Computed values

[HISS] P on C's site with added H near the interface of SiO2 on the polar faces of 4H-SiC, 3.8 Å into the 4H-SiC from interface 1, the Si face, (0001), of 4H-SiC against SiO2 (remark: one site in one model; the passivant doesn't stay bonded at the defect; not checked against measurements): reaction energy ΔE for passivation with H2 molecules as the atom reservoir (ΔE < 0 if exothermic, EF at midgap in 4H-SiC) = 2.15 eV
[r²SCAN] a Ga vacancy with added 2 H near the interface of pseudomorphic Al0.25Ga0.75N on GaN(0001), 4.2 Å into the Al0.25Ga0.75N from interface 1, the Ga face, (0001), of GaN against Al0.25Ga0.75N (remark: one site in one model; not checked against measurements): defect passivation energy with a reservoir of H2 molecules and a mid-gap Fermi level in GaN (negative for an exothermic reaction) = -4.88 eV
[r²SCAN] W substituting for Ga, with H added, near the a-HfO2/a-InGaZnO4 interface, 2.8 Å from interface 1 on the amorphous InGaZnO4 side (remark: one site in one model; includes a wider rearrangement of the stack; an unsure charge correction; its depth differs with its charge; not checked against measurements): passivation energy with respect to molecular H2 for EF at midgap of amorphous InGaZnO4 (exothermic < 0) = -1.49 eV
[HSE] Pt_Si–H complex near the Si(001)/SiO2 interface, in the silicon, 3.6 Å away from interface 1 (remark: one site in one model; not checked against measurements): defect passivation energy with chemical potentials set by H2 molecules (Fermi energy at Si midgap, negative if exothermic) = 0.00 eV
[HSE] V_O carrying 2 extra H atoms near the Al2O3/GaN(0001) heterointerface, interface 1, GaN (0001) (Ga face)/amorphous Al2O3, d = 4.8 Å into the Al2O3 (remark: one site in one model; a lower state of another sort isn't counted; a lower structure may be missing; not checked against measurements): defect passivation energy with a reservoir of H2 molecules and a mid-gap Fermi level in GaN (negative for an exothermic reaction) = -1.46 eV
[HISS] N dangling bond (backed by two Si) with added H near the interface of SiO2 on Si3N4 (model 2), 2.9 Å from interface 2 on the amorphous Si3N4 side (remark: one site in one model; a lower structure may be missing; not checked against measurements): passivation energy with respect to molecular H2 for EF at midgap of amorphous Si3N4 (exothermic < 0) = -1.99 eV
[r²SCAN] H-decorated V_N near the interface between Si3N4 and the polar Al0.25Ga0.75N surfaces, interface 2, Al0.25Ga0.75N (000-1) (N face)/amorphous Si3N4, d = 1.4 Å into the Si3N4 (remark: one site in one model; the passivant doesn't stay bonded at the defect; its depth differs with its charge; not checked against measurements): defect passivation energy with a reservoir of H2 molecules and a mid-gap Fermi level in Al0.25Ga0.75N (negative for an exothermic reaction) = -1.49 eV
[HSE] (V_O + H) complex near the interface of Al-doped HfO2/SiO2 on Si(001), 0.5 Å into the amorphous SiO2 from interface 2, the first interface of SiO2 with HfO2 (remark: one site in one model; includes a wider rearrangement of the stack; not checked against measurements): defect passivation energy with chemical potentials set by H2 molecules (Fermi energy at Si midgap, negative if exothermic) = 0.10 eV
[r²SCAN] Fe on Ga's site with added H near the interface of SiO2 on the polar faces of GaN, distance from interface 1 3.2 Å, within GaN, (0001) Ga-face in contact with SiO2 (remark: one site in one model; its depth differs with its charge; not checked against measurements): defect passivation energy with a reservoir of H2 molecules and a mid-gap Fermi level in GaN (negative for an exothermic reaction) = 0.01 eV
[r²SCAN] N on Si's site with added H near the interface of pseudomorphic Si0.75Ge0.25 on Si(001), in the silicon, 7.2 Å away from interface 1 (remark: one site in one model; not checked against measurements): defect passivation energy with a reservoir of H2 molecules and a mid-gap Fermi level in Si0.75Ge0.25 (negative for an exothermic reaction) = -0.58 eV
[HISS] V_In + 2H near the interface of a-Al2O3 on bixbyite In2O3(001), in bixbyite In2O3, 3.7 Å from interface 1 (remark: one site in one model; not checked against measurements): energy change on passivation, with atoms drawn from or returned to molecular H2 and the Fermi energy at the bandgap center of bixbyite-phase In2O3 (negative if energy is released) = -5.55 eV
[r²SCAN] V_O–2H complex near the HfO2/Si(001) interface, 2.7 Å deep in a-HfO2 from interface 1 (top (001) surface of Si) (remark: one site in one model; a nearby site is lower; a lower state of another sort isn't counted; a lower structure may be missing; not checked against measurements): defect passivation energy with chemical potentials set by H2 molecules (Fermi energy at Si midgap, negative if exothermic) = -0.39 eV
[r²SCAN] nitrogen dangling bond (two silicon neighbors) with added hydrogen close to the interface between Si3N4 and (001) silicon, in the silicon, 0.6 Å away from interface 1 (remark: one site in one model; a lower structure may be missing; the same calculation in HSE06 missed its lab check): defect passivation energy with chemical potentials set by H2 molecules (Fermi energy at Si midgap, negative if exothermic) = -1.32 eV
[HSE] N substituting for O, with H added, near the a-HfO2/a-InGaZn4O7 interface, 2.7 Å from interface 1 on the amorphous InGaZn4O7 side (remark: one site in one model; includes a wider rearrangement of the stack; an unsure charge correction; its depth differs with its charge; the passivant doesn't stay bonded at the defect; not checked against measurements): passivation energy with respect to molecular H2 for EF at midgap of amorphous InGaZn4O7 (exothermic < 0) = -2.13 eV
[HISS] V_O–H complex near the a-ZrO2/a-Al2O3 interface, 5.2 Å from interface 1 on the amorphous Al2O3 side (remark: one site in one model; a nearby site is lower; a lower state of another sort isn't counted; a lower structure may be missing; the passivant doesn't stay bonded at the defect; includes a wider rearrangement of the stack; its depth differs with its charge; not checked against measurements): passivation energy with respect to molecular H2 for EF at midgap of amorphous ZrO2 (exothermic < 0) = -2.17 eV
[HISS] C on O's site with added H near the interface of amorphous SiO2 on amorphous InGaZnO4 (model 2), 3.7 Å into the amorphous InGaZnO4 from interface 1 (remark: one site in one model; includes a wider rearrangement of the stack; an unsure charge correction; the passivant doesn't stay bonded at the defect; its depth differs with its charge; not checked against measurements): passivation energy with respect to molecular H2 for EF at midgap of amorphous InGaZnO4 (exothermic < 0) = -1.17 eV
[r²SCAN] a Si dangling bond (backed by three N) with added H near the interface of Si3N4 on GaN(1-100), 4.5 Å into the amorphous Si3N4 from interface 1 (remark: one site in one model; a lower structure may be missing; not checked against measurements): defect passivation energy with a reservoir of H2 molecules and a mid-gap Fermi level in GaN (negative for an exothermic reaction) = -0.22 eV
[r²SCAN] V_Si plus added H close to the interface between Si2N2O and Si(001), in the silicon, 3.5 Å away from interface 1 (remark: one site in one model; a broken-symmetry spin state; not checked against measurements): defect passivation energy with chemical potentials set by H2 molecules (Fermi energy at Si midgap, negative if exothermic) = -0.94 eV
[r²SCAN] regular Si-Si bond with added H near the interface of SiO2 on Si0.5Ge0.5(001) strained to Si, 1.6 angstroms inside the Si0.5Ge0.5 from interface 1 (remark: one site in one model; its depth differs with its charge; not checked against measurements): defect passivation energy with a reservoir of H2 molecules and a mid-gap Fermi level in Si0.5Ge0.5 (negative for an exothermic reaction) = 1.12 eV
[r²SCAN] N substituting for O, with H added, near the a-Al2O3/a-InGaZn4O7 interface, 0.3 Å from interface 1 on the amorphous Al2O3 side (remark: one site in one model; not checked against measurements): passivation energy with respect to molecular H2 for EF at midgap of amorphous InGaZn4O7 (exothermic < 0) = -1.90 eV
[HISS] As on Ga's site with added H near the interface of Al2O3 on As-terminated In0.5Ga0.5As(001), 2.3 Å deep in In0.5Ga0.5As, interface 1, top As-terminated In0.5Ga0.5As(001)/Al2O3 interface (remark: one site in one model; not checked against measurements): defect passivation energy with a reservoir of H2 molecules and a mid-gap Fermi level in In0.5Ga0.5As (negative for an exothermic reaction) = -0.31 eV